With DFT-r2SCAN, we obtain for TaV2Si6 (tantalum vanadium silicide) (C222, orthorhombic) an a-axis length of 4.652 Å, a cell parameter along the b axis of 7.982 Å, a lattice parameter c of 6.402 Å, a ρ of 6.306 g/cm³, an average distance from each atom to its closest neighbor of 2.488 Å and a minimum nearest-neighbour distance of 2.448 Å.
Calculations on Li replacing Pd (Li_Pd) (12-fold site) in Pd5InGe (palladium indium germanide) (P4/mmm, tetragonal) (1 in 20) with DFT-r2SCAN yield an a-axis length of 4.028 Å, a lattice parameter c of 6.932 Å, an average distance from the dopant site to its 12 nearest neighbors of 2.830 Å and a per-atom volume change ΔV/V_0 of -0.237 %.